DFT results

Within harmonic transition-state theory on RPBE//rev-vdW-DF2, the reaction MoOI3* → MoI3* + O* on Si-terminated hexagonal MoSi2(10-11) (remark: the surface itself rearranges; the saddle has no imaginary mode on a rigid slab) is found to have a log10(k_1/s⁻¹), forward step, T = 200 °C of 8.0, a log10(k_1/s⁻¹), forward step, T = 300 °C of 8.8, a log10(k_1/s⁻¹), forward step, T = 400 °C of 9.4 and a log10 k_b (s⁻¹ per site, unit coverages) at 300 °C of 5.9.

the surface step MoF5* + Zn* → MoF4* + ZnF* on the (110) face of molybdenum was studied in harmonic transition-state theory on rev-vdW-DF2 (remark: this method missed its lab check on barriers; only an estimate, as no saddle converged), where its log₁₀(k_1/s⁻¹), forward step, per site with θ = 1 for each adsorbed reactant, T = 200 °C equals 8.6, its log₁₀(k_1/s⁻¹), forward step, per site with θ = 1 for each adsorbed reactant, T = 300 °C equals 9.3, its log₁₀(k_1/s⁻¹), forward step, per site with θ = 1 for each adsorbed reactant, T = 400 °C equals 9.8 and its log10 k_b (s⁻¹ per site, unit coverages) at 300 °C equals 6.2.

cyclo[C(CH2CH3)CH(O)CHCHCHCH]* + O* → cyclo[C(CH2CH2)CH(O)CHCHCHCH]* + OH* on Ru(10-11) was studied in harmonic transition-state theory on rev-vdW-DF2 (remark: this method missed its lab check on barriers), where its log₁₀(k_1/s⁻¹), forward step, per site with θ = 1 for each adsorbed reactant, T = 200 °C equals -1.0, its log₁₀(k_1/s⁻¹), forward step, per site with θ = 1 for each adsorbed reactant, T = 300 °C equals 1.2, its log₁₀(k_1/s⁻¹), forward step, per site with θ = 1 for each adsorbed reactant, T = 400 °C equals 2.8 and its log10 k_b (s⁻¹ per site, unit coverages) at 300 °C equals 3.6.

the Rh(211) surface step *Rh(acac)2 + *O → *Rh(CH3C(O)CHC(CH2)O)(acac) + *OH (acac: acetylacetonate) was studied in harmonic transition-state theory on optB88-vdW//rev-vdW-DF2 (remark: the same calculation in rev-vdW-DF2 missed its lab check on barriers; the barrier may be too low, as DFT didn't follow the whole path), where its log₁₀(k_1/s⁻¹), forward step, per site with θ = 1 for each adsorbed reactant, T = 200 °C equals 0.3, its log₁₀(k_1/s⁻¹), forward step, per site with θ = 1 for each adsorbed reactant, T = 300 °C equals 2.4, its log₁₀(k_1/s⁻¹), forward step, per site with θ = 1 for each adsorbed reactant, T = 400 °C equals 3.8 and its log10 k_b (s⁻¹ per site, unit coverages) at 300 °C equals -1.4.